Calculated properties

Q: What does r2SCAN+rVV10 give for Y$_2$AgTe (space group Cmcm, No. 63) (remark: metallic, and in good metals electrons carry most of the heat)?
A: The B/G ratio is 2.27, the longitudinal speed of sound is 4.12 km/s, the shear wave velocity is 2.17 km/s, the v$_m$ is 2.42 km/s, the T$_{Debye}$ is 241 K and the minimum lattice thermal conductivity is 0.52 W/m-K.

Task: estimate the r2SCAN+rVV10 shifted to the HSE06 gap result for PbGd$_2$Br$_2$ (space group P$\bar{3}$m1, No. 164).
Answer: ordinary refractive index at 589 nm 1.45 and refractive index along the c axis at 589 nm 3.33

Q: What does r2SCAN meta-GGA give for Ba3InGa2O8 (space group C2/m)?
A: The modulus of the gallium nuclear quadrupole coupling e²Qq/h is 11.2 MHz and the position of the highest-frequency peak in the gallium NQR spectrum is 5.67 MHz.

Task: estimate the r2SCAN meta-GGA result for La$_3$Au$_2$In$_3$ (space group P$\bar{6}$2m, No. 189).
Answer: spectral extent of optical hyperbolicity 0.00 eV and mean imaginary part of the interband dielectric function from 800 to 2500 nm 44

Task: estimate the r2SCAN meta-GGA result for HfCrMn (space group Imma, No. 74).
Answer: average QTAIM atomic volume of Hf 15.7 Å3, average QTAIM atomic volume of Cr 15.4 Å3 and average QTAIM atomic volume of Mn 16.4 Å3

Q: What does r2SCAN meta-GGA give for Ac$_2$CuP$_2$O (space group C2/m, No. 12)?
A: The hole effective mass along [010] is 0.24 m₀, the effective mass of holes at an angle of 2° to [10$\bar{1}$] is 1.1 m₀ and the hole mass 22° off the ab-plane normal is 8.1 m₀.

Q: What does r2SCAN+rVV10 give for Rb$_3$Bi$_5$Cu$_2$S$_{10}$ (space group Pnnm, No. 58)?
A: The calculated minimum direct energy gap is 0.78 eV and the calculated electronic band gap E$_g$ with SOC included is 0.36 eV.

Task: estimate the r2SCAN+rVV10 shifted to the HSE06 gap result for CsRbY$_2$S$_4$ (space group P$\bar{6}$m2, No. 187).
Answer: ordinary refractive index at 589 nm 2.26 and refractive index along the c axis at 589 nm 2.19

Q: What does r2SCAN+rVV10 shifted to the HSE06 gap give for KTl$_5$Br$_6$ (space group C2/m, No. 12)?
A: The n$_∞$ is 2.10, the high-frequency relative permittivity is 4.42, the n(589 nm) is 2.21, the long-wavelength refractive-index anisotropy is 0.003, the Δn at 589 nm is 0.005 and the Abbe number is 14.

Task: estimate the r2SCAN+U+rVV10 result for Cs$_3$TiBr$_6$ (space group C2/c, No. 15).
Answer: elastic stiffness constant C$_{46}$ -0.9 GPa

Q: What does r2SCAN meta-GGA give for TiRhIrAl (space group F$\bar{4}$3m, No. 216)?
A: The electron occupation of the 3d subshell per titanium atom is 2.7, the occupied Ti 3d band center relative to the Fermi level is -3.48 eV, the electron occupation of the 4d subshell per rhodium atom is 8.4, the occupied Rh 4d band center relative to the Fermi level is -3.69 eV, the electron occupation of the 5d subshell per iridium atom is 8.1 and the occupied Ir 5d band center relative to the Fermi level is -3.98 eV.

Q: What does r2SCAN meta-GGA give for LaNi$_3$Ge$_2$ (space group P6$_3$/mmc, No. 194)?
A: The spectral extent of optical hyperbolicity is 0.00 eV and the mean imaginary part of the interband dielectric function from 800 to 2500 nm is 28.

Task: estimate the r2SCAN meta-GGA result for Gd3Bi5O12 (space group I-43m).
Answer: elastic stiffness constant C$_{11}$ 133 GPa, elastic stiffness constant C$_{12}$ 33.1 GPa and elastic stiffness constant C$_{44}$ 35.0 GPa

Q: What does r2SCAN meta-GGA give for RuPd$_4$Pt$_5$ (space group P4/mmm, No. 123)?
A: The largest sphere-integrated spin magnetic moment is 0.30 Bohr magnetons.

Task: estimate the r2SCAN meta-GGA result for Ba3Ru2O7 (space group I4/mmm).
Answer: modulus of rigidity 68.3 GPa, Young modulus 175 GPa, ν 0.28, density 6.99 g/cc, B 134 GPa and universal anisotropy index A^U 0.34

Task: estimate the r2SCAN meta-GGA result for SrPtGe (space group I4$_1$md, No. 109).
Answer: volume-normalized absorption cross section of a small nanosphere in water (400–700 nm) 19 μm²/μm³ and volume-normalized absorption cross section of a small nanosphere in water (700–1350 nm) 8.1 μm²/μm³

Q: What does r2SCAN meta-GGA give for Sc$_4$Pd$_3$Sn (space group R$\bar{3}$m, No. 166)?
A: The real part of the relative permittivity at 633 nm is -1.6 and the ε$_2$ at 633 nm is 9.6.

Task: estimate the r2SCAN with spin–orbit coupling result for P$_2$S$_7$ (space group P2$_1$/c, No. 14).
Answer: spin splitting ΔE$_{VB}$ 0.00 meV, VB spin-splitting coefficient α 0.00 eV Å, SOC-induced conduction-band spin splitting 0.00 meV and coefficient α of the linear-in-k spin splitting in the conduction band 0.00 eV Å

Task: estimate the r2SCAN meta-GGA result for Ta$_2$Fe$_3$Al (space group P6$_3$/mmc, No. 194).
Answer: electric field gradient V$_{zz}$ at Ta -4.03 ×10²¹ V/m², η$_Q$(Ta) 0.00, modulus of the tantalum nuclear quadrupole coupling e²Qq/h 309 MHz, position of the highest-frequency peak in the tantalum NQR spectrum 66.3 MHz, electric field gradient V$_{zz}$ at Fe -3.32 ×10²¹ V/m² and η$_Q$(Fe) 0.07

Q: What does r2SCAN meta-GGA give for RhPt$_3$Sb$_8$ (space group R$\bar{3}$, No. 148)?
A: The mean atomic volume is 22.7 Å3/atom.

Q: What does r2SCAN meta-GGA give for HoRhSn (space group P-62m)?
A: The modulus of rigidity is 47.3 GPa, the Young modulus is 125 GPa, the ν is 0.33, the density is 10.4 g/cc, the B is 119 GPa and the universal anisotropy index A^U is 0.43.

Q: What does r2SCAN meta-GGA give for CaCuF$_5$ (space group C2/c, No. 15)?
A: The formation enthalpy is -2.76 eV atom⁻¹.

Q: What does r2SCAN meta-GGA give for MgPd$_2$Al$_9$ (space group I4$_1$/amd, No. 141)?
A: The real part of the relative permittivity at 633 nm is -19 and the ε$_2$ at 633 nm is 32.

Task: estimate the r2SCAN+rVV10 result for Cs$_3$K$_2$InCl$_6$ (space group C2/m, No. 12).
Answer: hole effective mass along [010] 2.1 m₀ and m*$_h$,∥c 3.2 m₀